gas-phase dissociative electron attachment e⁻ + AlCl2(NEt2) → AlCl2⁻ + NEt2; ωB97M-V//ωB97X-D3(BJ) (remark: not checked against measurements); thermochemical threshold energy at 0 K: 1.58 eV
the gas-phase dissociative electron attachment e⁻ + SbHBr2 → SbHBr + Br⁻; B2GP-PLYP-D3(BJ)//ωB97X-D3(BJ) (remark: not checked against measurements); thermochemical threshold energy at 0 K: -0.52 eV
PF3⁻ + W(PF3) fragmentation channel in DEA to gaseous W(PF3)2; r2SCAN-D4//ωB97X-D3(BJ) (remark: not checked against measurements; a ground state's spin is unsure); thermochemical threshold energy at 0 K: 1.98 eV
ionizing collision of an electron with a free SH molecule yielding S + H⁺ + 2e; PBE0-D3(BJ)//ωB97X-D3(BJ) (remark: not checked against measurements); thermochemical threshold energy at 0 K: 17.24 eV
the gas-phase dissociative electron attachment e⁻ + Mo(CF3)Cl5 → MoCl5 + CF3⁻; ωB97M-V//ωB97X-D3(BJ) (remark: not checked against measurements; far from the other functionals); thermochemical threshold energy at 0 K: -1.56 eV
gas-phase ion-pair formation e⁻ + SiMe3Cl → SiMe3⁺ + Cl⁻ + e⁻; r2SCAN-D4//ωB97X-D3(BJ) (remark: not checked against measurements); thermochemical threshold energy at 0 K: 7.67 eV
the gas-phase ion-pair formation e⁻ + SbHMe2 → SbHMe⁺ + CH3⁻ + e⁻; B2GP-PLYP-D3(BJ)//ωB97X-D3(BJ) (remark: not checked against measurements); thermochemical threshold energy at 0 K: 10.43 eV
gas-phase ion-pair formation e⁻ + GeMe2F2 → GeMe2F⁺ + F⁻ + e⁻; ωB97M-V//ωB97X-D3(BJ) (remark: not checked against measurements); thermochemical threshold energy at 0 K: 9.36 eV